| Crystal | Case | Theory | Remark | Thermodynamic threshold (T = 0 K) [eV] |
|---|---|---|---|---|
| gas-phase dissociative ionization e⁻ + SbH(iPr)2 → SbH(iPr)⁺ (rearranged) + iPr + 2 e⁻ | - | PBE0-D3(BJ)//ωB97X-D3(BJ) | not checked against measurements | 9.66 |
| gas-phase dissociative electron attachment e⁻ + Ti(MeCp)H3 → TiH3⁻ + MeCp | - | ωB97M-V//ωB97X-D3(BJ) | not checked against measurements; unsure, as CCSD(T) disagrees | 2.58 |
| gas-phase dissociative electron attachment e⁻ + GaMe3(py) → GaMe2(py)⁻ + CH3 | py: pyridine | B2GP-PLYP-D3(BJ)//ωB97X-D3(BJ) | not checked against measurements; a ground state's spin is unsure | 2.72 |
| the gas-phase dissociative ionization e⁻ + HfCl4(PH3) → HfCl3(PH3)⁺ + Cl + 2 e⁻ | - | CCSD(T)//ωB97X-D3(BJ) | not checked against measurements | 11.19 |
| gas-phase dissociative electron attachment e⁻ + SiCl3(hmds) → SiCl2(hmds)⁻ + Cl | hmds: bis(trimethylsilyl)amido | r2SCAN-D4//ωB97X-D3(BJ) | not checked against measurements | 2.39 |
| the gas-phase ion-pair formation e⁻ + Sn(tBu)(NMe2)2 → Sn(tBu)(NMe2)⁻ + NMe2⁺ (rearranged) + e⁻ | - | B2GP-PLYP-D3(BJ)//ωB97X-D3(BJ) | not checked against measurements | 6.32 |
| gas-phase dissociative ionization e⁻ + P(NH2)(NHtBu)2 → P(NHtBu)2⁺ + NH2 + 2 e⁻ | - | B2GP-PLYP-D3(BJ)//ωB97X-D3(BJ) | not checked against measurements | 8.45 |
| gas-phase dissociative ionization e⁻ + YH(OiPr)2 → Y(OiPr)2⁺ + H + 2 e⁻ | - | PBE0-D3(BJ)//ωB97X-D3(BJ) | not checked against measurements | 8.07 |
| the gas-phase dissociative ionization e⁻ + MgCl(NHtBu) → Mg(NHtBu) + Cl⁺ + 2 e⁻ | - | CCSD(T)//ωB97X-D3(BJ) | not checked against measurements | 17.79 |
| gas-phase dissociative electron attachment e⁻ + AlMe2(hmds) → AlMe2⁻ + hmds | hmds: bis(trimethylsilyl)amido | PBE0-D3(BJ)//ωB97X-D3(BJ) | not checked against measurements | 3.92 |
| gas-phase dissociative ionization e⁻ + CrCp(OH) → CrCp⁺ + OH + 2 e⁻ | - | ωB97M-V//ωB97X-D3(BJ) | not checked against measurements | 10.70 |
| the gas-phase dissociative electron attachment e⁻ + ScCl3(PMe3) → ScCl2(PMe3)⁻ + Cl | - | r2SCAN-D4//ωB97X-D3(BJ) | not checked against measurements | 4.87 |
| gas-phase dissociative electron attachment e⁻ + LaCp2H → LaCpH⁻ + Cp | - | PBE0-D3(BJ)//ωB97X-D3(BJ) | not checked against measurements | 3.64 |
| gas-phase dissociative electron attachment e⁻ + La(iPr-fmd)3 → La(iPr-fmd)2 + iPr-fmd⁻ | iPr-fmd: N,N'-diisopropylformamidinato | ωB97M-V//ωB97X-D3(BJ) | not checked against measurements | 3.16 |
| gas-phase ion-pair formation e⁻ + Rh(NH2)(chd) → Rh(chd)⁺ + NH2⁻ + e⁻ | chd: 1,3-cyclohexadiene | CCSD(T)//ωB97X-D3(BJ) | not checked against measurements; some of this molecule's thresholds have a large triples correction | 8.75 |
| gas-phase dissociative electron attachment e⁻ + IrCp(vtms)(CO) → IrCp(vtms)⁻ (rearranged) + CO | vtms: vinyltrimethylsilane | ωB97M-V//ωB97X-D3(BJ) | not checked against measurements; far from the other functionals | 1.18 |
| gas-phase dissociative electron attachment e⁻ + BCl2(StBu) → BCl(StBu)⁻ + Cl | - | CCSD(T)//ωB97X-D3(BJ) | not checked against measurements | 3.77 |
| gas-phase dissociative ionization e⁻ + GeH3(NHtBu) → GeH2(NHtBu)⁺ + H + 2 e⁻ | - | CCSD(T)//ωB97X-D3(BJ) | not checked against measurements | 9.77 |
| gas-phase dissociative electron attachment e⁻ + AlMe2(dmae) → AlMe(dmae) + CH3⁻ | dmae: 2-dimethylaminoethoxo | CCSD(T)//ωB97X-D3(BJ) | not checked against measurements | 3.64 |
| gas-phase ion-pair formation e⁻ + Fe(CO)4(NMe3) → Fe(CO)3(NMe3)⁻ + CO⁺ + e⁻ | - | PBE0-D3(BJ)//ωB97X-D3(BJ) | not checked against measurements; the double hybrid and the other functionals disagree | 14.34 |
| gas-phase dissociative electron attachment e⁻ + HfCpBr2 → HfCpBr⁻ + Br | - | CCSD(T)//ωB97X-D3(BJ) | not checked against measurements | 3.72 |
| TeH(hmds) + e⁻ → TeH⁻ + hmds DEA channel in the gas phase | hmds: bis(trimethylsilyl)amido | PBE0-D3(BJ)//ωB97X-D3(BJ) | not checked against measurements | 0.27 |
| gas-phase ion-pair formation e⁻ + ScCl3(PMe3) → ScCl2(PMe3)⁺ + Cl⁻ + e⁻ | - | r2SCAN-D4//ωB97X-D3(BJ) | not checked against measurements | 7.56 |
| the gas-phase dissociative ionization e⁻ + TiCl3(NSi2H6) → TiCl3 + NSi2H6⁺ (rearranged) + 2 e⁻ | - | CCSD(T)//ωB97X-D3(BJ) | not checked against measurements; some of this molecule's thresholds have a large triples correction | 9.82 |
| gas-phase ion-pair formation e⁻ + ScCl3(py) → ScCl2(py)⁺ + Cl⁻ + e⁻ | py: pyridine | B2GP-PLYP-D3(BJ)//ωB97X-D3(BJ) | not checked against measurements | 7.52 |
| gas-phase dissociative ionization e⁻ + BMe2(CH2Ph) → BMe2⁺ + CH2Ph + 2 e⁻ | - | CCSD(T)//ωB97X-D3(BJ) | not checked against measurements | 10.00 |
| gas-phase dissociative electron attachment e⁻ + MgCp2(OH2) → MgCp(OH2) + Cp⁻ | - | r2SCAN-D4//ωB97X-D3(BJ) | not checked against measurements | 1.55 |
| gas-phase electron-impact dissociative ionization Fe(C6H6)(C4H6) + e⁻ → C6H6⁺ + Fe(C4H6) + 2e⁻ | ligand: butadiene | r2SCAN-D4//ωB97X-D3(BJ) | not checked against measurements; the double hybrid and the other functionals disagree | 11.37 |
| the gas-phase dissociative electron attachment e⁻ + TiCl4(NCMe) → TiCl3(NCMe)⁻ (rearranged) + Cl | NCMe: acetonitrile | r2SCAN-D4//ωB97X-D3(BJ) | not checked against measurements | 0.97 |
| gas-phase dissociative ionization e⁻ + Y(NH2)(NMe2)2 → Y(NMe2)2 + NH2⁺ + 2 e⁻ | - | CCSD(T)//ωB97X-D3(BJ) | not checked against measurements | 15.27 |
| gas-phase dissociative electron attachment e⁻ + LaH(OiPr)2 → La(OiPr)2⁻ + H | - | r2SCAN-D4//ωB97X-D3(BJ) | not checked against measurements | 2.18 |
| gas-phase electron-impact dissociative ionization of SnF(hmds) to SnF⁺ + hmds, with 2 electrons outgoing | hmds: bis(trimethylsilyl)amido | B2GP-PLYP-D3(BJ)//ωB97X-D3(BJ) | not checked against measurements | 10.98 |